Calculations on the reaction Si-H* + Mo(NtBu)2(NMe2)2 → Si-NMe2* + MoH(NtBu)2(NMe2) (Mo(NtBu)2(NMe2)2 = bis(tert-butylimido)bis(dimethylamido)molybdenum) on Si(100)-(2×1) with H-Si-Si-H surface dimers (one H per dimer atom) (2.36 nm² supercell) with r²SCAN+rVV10 yield a bond distance of the new Si-N bond in the final state of 1.73 angstrom. Calculations on the reaction N-H* + Ru(C6H6)(chd) → N-Ru(C6H6)(chd·H)* (Ru(C6H6)(chd) = (benzene)(1,3-cyclohexadiene)ruthenium) on β-Si3N4(0001) with 6.0 OH/nm² and 6.0 NH/nm² (1.50 nm² supercell) with r²SCAN+rVV10 (remark: other bonds change too; the path runs on past a lower product; the slab has a lower form) yield a bond distance of the new H-C bond in the final state of 1.09 angstrom and a bond distance of the new Ru-N bond in the final state of 2.45 angstrom. Calculations on tetrakis(dimethylamido)hafnium adsorbed on a full inhibitor layer of 3-hexyne (bound by hexyne + H* → C6H11*; 2.7 per nm²), less one molecule per cell, on amorphous WO3 with 4.1 OH per nm² (a model of tungsten's native oxide) (1.46 nm² cell, gas at 10 Pa) with transition-state theory on r²SCAN+rVV10 (remark: not checked against measurements; one patch of a glass that a learned potential made; with estimated vibrations) yield a lg θeq for molecular adsorption at 250 °C, with no reactions considered of -6.8. Calculations on the reaction Mo(NMe2)3* + H2 → MoH(NMe2)2* + HNMe2 on wurtzite CoO(0001) with 5.7 bridging OH per nm² (a model of cobalt's native oxide), carrying the product of O-H* + Mo(NMe2)4 → O-Mo(NMe2)3* + HNMe2 (1.40 nm² supercell, gas pressure 10 Pa) with transition-state theory on rev-vdW-DF2//r²SCAN+rVV10 (remark: not checked against measurements; a higher saddle may lie on the way; the precursor's own reaction is doubtful; the reference surface relaxed to a lower form; this method nearly closes the oxide's gap) yield an activation energy for reaction out of the adsorbed state from the Arrhenius equation at 250 °C of 0.54 eV, a log10 of the rate constant from the adsorbed state in s⁻¹ at 250 °C of 6.0 and a log10 of the reactive uptake coefficient at 250 °C of -7.4. With transition-state theory on r²SCAN+rVV10, we obtain for tetraisopropoxohafnium adsorbed on clean Pt(111) surface (1.67 nm² supercell) (remark: its electronic state is in doubt) an Arrhenius parameter Ea of molecular desorption at 250 °C of 3.03 eV, a log10 of the pre-exponential for desorption of the adsorbed molecule without reaction, in s⁻¹, at 250 °C of 21.7, a log10 of the rate constant for non-dissociative desorption in s⁻¹ at 150 °C of -14.4, a log10 of the rate constant for non-dissociative desorption in s⁻¹ at 250 °C of -7.5, a log10 of the rate constant for non-dissociative desorption in s⁻¹ at 350 °C of -2.8 and a log10 of the rate constant for non-dissociative desorption in s⁻¹ at 450 °C of 0.5. Calculations on (1,3-cyclohexadiene)(p-cymene)ruthenium adsorbed on a full inhibitor layer of bis(dimethylamino)dimethylsilane (bound by SiMe2(NMe2)2 → SiC4H12N* + C2H6N*; 1.1 per nm²), less one molecule per cell, on bare TiN(100) (1.78 nm² cell, gas at 10 Pa) with transition-state theory on optB88-vdW//r²SCAN+rVV10 (remark: not checked against measurements; with estimated vibrations) yield a lg θeq for molecular adsorption at 250 °C, with no reactions considered of -1.6. With transition-state theory on ωB97M-V//r²SCAN+rVV10, we obtain for the reaction O-[C3H9Si]* + TiI4 → O-TiI3* + [C3H9Si]I at a full inhibitor layer of (dimethylamino)trimethylsilane (bound by SiMe3(NMe2) + H* → SiC3H9* + C2H7N; 0.7 per nm²) on SiOCH model surface of methylated a-SiO2 (2.8 Si-CH3/nm², 1.4 OH/nm²) (1.45 nm² supercell, gas pressure 10 Pa) (remark: not checked against measurements; one patch of a glass that a learned potential made; the slab may have a lower form; with estimated vibrations) a log10 of the net rate per site in s⁻¹ at 250 °C, ignoring competing reactions of -13.4, a log10 of the net rate per site in s⁻¹ at 400 °C, ignoring competing reactions of -10.5 and a log10 of the net rate per site in s⁻¹ at 550 °C, ignoring competing reactions of -8.6. With rev-vdW-DF2//r²SCAN+rVV10, we obtain for MoO2Cl2 adsorbed on a full inhibitor layer of aniline (bound by aniline → C6H6N* + H*; 1.7 per nm²), less one molecule per cell, on clean, unfunctionalized surface of amorphous HfO2 (1.19 nm² supercell) (remark: not checked against measurements; one patch of a glass that a learned potential made; the reference layer relaxed to a lower form) a molecular adsorption energy, E(surface + molecule) − E(surface) − E(molecule) of -1.71 eV. Calculations on the reaction [C8H20NSi]* + HfCp(NMe2)3 → NMe2* + [C8H20NSi]Hf(C5H5)(NMe2)2* (HfCp(NMe2)3 = (cyclopentadienyl)tris(dimethylamido)hafnium) at a full inhibitor layer of butyl(dimethylamino)dimethylsilane (bound by SiMe2(nBu)(NMe2) → SiC8H20N* + ½ H2; 1.9 per nm²) on clean Ru(0001) surface (1.57 nm² supercell, gas pressure 10 Pa) with transition-state theory on r²SCAN+rVV10 (remark: not checked against measurements; from a constrained structure, not a true saddle; the final products' energy is unknown; with estimated vibrations) yield a log10 of the net rate per site in s⁻¹ at 150 °C, ignoring competing reactions of -31.4, a log10 of the net rate per site in s⁻¹ at 250 °C, ignoring competing reactions of -26.7 and a log10 of the net rate per site in s⁻¹ at 350 °C, ignoring competing reactions of -23.5. Calculations on H2 adsorbed on amorphous MoO3 with 4.1 OH per nm² (a model of molybdenum's native oxide), carrying the product of Mo(cht)(CO)3 → Mo(cht)(CO)2* + CO (1.46 nm² supercell) with optB88-vdW//r²SCAN+rVV10 (remark: not checked against measurements; one patch of a glass that a learned potential made; the precursor's own reaction is doubtful; the reference surface relaxed to a lower form) yield a molecular adsorption energy, E(surface + molecule) − E(surface) − E(molecule) of -0.30 eV. Calculations on H2 adsorbed on Cu2O(100) with 5.6 bridging OH per nm² (a model of copper's native oxide), carrying the product of O-H* + MoOCl4 → O-MoOCl3* + HCl (1.43 nm² supercell) with rev-vdW-DF2//r²SCAN+rVV10 (remark: not checked against measurements; the precursor's own reaction is doubtful) yield a molecular adsorption energy, E(surface + molecule) − E(surface) − E(molecule) of -0.09 eV. With r²SCAN+rVV10, we obtain for the reaction HfCl4 → HfCl3* + Cl* at a full inhibitor layer of octylphosphonic acid (bound by OctPO3H2 → PC8H18O3* + ½ H2; 5.4 per nm²) on bare W(110) (1.48 nm² cell) (remark: not checked against measurements; includes a rearrangement of the surface; other bonds change too; the inhibitors move aside, over an unknown barrier) a reaction energy to the adsorbed products, relative to the separated reactants of -0.26 eV. With transition-state theory on HSE06-D3(BJ)//r²SCAN+rVV10, we obtain for the reaction O-H* + InCp → O-In* + CpH (InCp = (cyclopentadienyl)indium) at a full inhibitor layer of aniline (bound by aniline + OH* → C6H6N* + H2O; 4.5 per nm²) on amorphous Al2O3 film surface with an areal OH density of 7.2/nm² (1.11 nm² supercell, gas pressure 10 Pa) (remark: not checked against measurements; one patch of a glass that a learned potential made; the slab has a lower form; with estimated vibrations) an activation energy for reaction out of the adsorbed state from the Arrhenius equation at 250 °C of 1.91 eV, a log10 of the rate constant from the adsorbed state in s⁻¹ at 250 °C of -5.9, a log10 of the back-reaction rate constant in s⁻¹ at 250 °C of -2.3 and a log10 of the reactive uptake coefficient at 250 °C of -19.6. Calculations on the reaction RuCpEt(CO)2 → Ru(C5H5)Et(CO)* + CO* (RuCpEt(CO)2 = dicarbonyl(cyclopentadienyl)(ethyl)ruthenium) on model ruthenium native oxide, disordered RuO2 on Ru(0001), OH density 3.8 per nm² (1.57 nm² supercell, gas pressure 10 Pa) with transition-state theory on optB88-vdW//r²SCAN+rVV10 (remark: r2SCAN+rVV10 missed its lab check on sticking probabilities; its electronic state is in doubt; one patch of a glass that a learned potential made; with estimated vibrations) yield a log10 of the rate constant from the adsorbed state in s⁻¹ at 250 °C of 1.6. With r²SCAN+rVV10, we obtain for the reaction HfCp2Me2 → HfC6H8* + C5H5* + CH3* (in which further bonds part too; HfCp2Me2 = bis(cyclopentadienyl)dimethylhafnium) on clean Mo(110) surface (1.12 nm² supercell) (remark: not checked against measurements; other bonds change too) an annealed-surface reaction energy, separated reactants to adsorbed products of -3.78 eV. Calculations on the reaction HfCp(OMe)3 → Hf(OMe)3* + C5H5* (HfCp(OMe)3 = (cyclopentadienyl)trimethoxohafnium) at a full inhibitor layer of aniline (bound by aniline → C6H6N* + ½ H2; 5.4 per nm²), less one molecule per cell, on clean Cu(111) surface (1.48 nm² supercell, gas pressure 10 Pa) with transition-state theory on r²SCAN+rVV10 (remark: not checked against measurements; from a constrained structure, not a true saddle; the top may be a constrained point on the way into the layer; with estimated vibrations) yield an activation energy for reaction out of the adsorbed state from the Arrhenius equation at 250 °C of 1.75 eV, a base-10 logarithm of the Arrhenius A factor for reaction from the adsorbed precursor state in s⁻¹ at 250 °C of 10.9, a log10 of the rate constant from the adsorbed state in s⁻¹ at 250 °C of -6.0, a log10 of the back-reaction rate constant in s⁻¹ at 250 °C of 4.0 and a log10 of the forward rate per site in s⁻¹ at 250 °C, ignoring the reverse reaction of -15.3. Calculations on the reaction Hf(NMe2)4 → Hf(NMe2)3* + NMe2* (Hf(NMe2)4 = tetrakis(dimethylamido)hafnium) at a full inhibitor layer of (dimethylamino)trimethylsilane (bound by SiMe3(NMe2) → SiC5H14N* + H*; 2.7 per nm²) on clean (111) face of CoSi2 exposing a Si-Co-Si triple layer (1.10 nm² supercell, gas pressure 10 Pa) with transition-state theory on rev-vdW-DF2//r²SCAN+rVV10 (remark: not checked against measurements; a surface atom is drawn up, over an unknown barrier; from a constrained structure, not a true saddle; the final products' energy is unknown; with estimated vibrations) yield a log10 of the net rate per site in s⁻¹ at 150 °C, ignoring competing reactions of -53.9, a log10 of the net rate per site in s⁻¹ at 250 °C, ignoring competing reactions of -45.1 and a log10 of the net rate per site in s⁻¹ at 350 °C, ignoring competing reactions of -39.1. Calculations on the reaction O-H* + Ru(cymene)(chd) → O-Ru(cymene)(chd·H)* (Ru(cymene)(chd) = (1,3-cyclohexadiene)(p-cymene)ruthenium) on m-ZrO2(-111) hydroxylated with 4.5 bridging OH nm⁻² (1.33 nm² supercell, gas pressure 10 Pa) with transition-state theory on HSE06-D3(BJ)//r²SCAN+rVV10 (remark: r2SCAN+rVV10 missed its lab check on sticking probabilities; a lower path may exist; the saddle may be that of another motion; with estimated vibrations) yield a log10 of the rate constant from the adsorbed state in s⁻¹ at 250 °C of 2.3. Calculations on the reaction Cl* + PH2(tBu) → PH(tBu)* + HCl (PH2(tBu) = (tert-butyl)phosphine) on chlorine-passivated Si0.5Ge0.5(100)-(2×1) surface with a single Cl on every dimer atom (1.22 nm² supercell) with r²SCAN+rVV10 (remark: this method missed its lab check on barriers; one random arrangement of the alloy) yield a transition-state energy relative to the separated reactants of 0.41 eV and a largest barrier from a minimum on the path itself of 0.82 eV. With transition-state theory on rev-vdW-DF2//r²SCAN+rVV10, we obtain for the reaction Hf(NMe2)4 → C8H23HfN4* + H* (by C-H scission; Hf(NMe2)4 = tetrakis(dimethylamido)hafnium) at a full inhibitor layer of aniline (bound by aniline → aniline*; 1.3 per nm²) on clean Ir(111) surface (1.59 nm² supercell, gas pressure 10 Pa) (remark: not checked against measurements; an unconfirmed saddle; assumes that the H is carried off; with estimated vibrations) a log10 of the net rate per site in s⁻¹ at 150 °C, ignoring competing reactions of -2.8, a log10 of the net rate per site in s⁻¹ at 250 °C, ignoring competing reactions of -3.7 and a log10 of the net rate per site in s⁻¹ at 350 °C, ignoring competing reactions of -4.3. With r²SCAN+rVV10, we obtain for (1-ethyl-1,4-cyclohexadiene)(ethylbenzene)ruthenium adsorbed on amorphous Si2N2O with surface coverages of 1.7 nm⁻² for NH2, 3.4 nm⁻² for OH and 3.4 nm⁻² for NH (1.18 nm² supercell) (remark: not checked against measurements; one patch of a glass that a learned potential made; the slab has a lower form) a molecular adsorption energy, E(surface + molecule) − E(surface) − E(molecule) of -0.98 eV.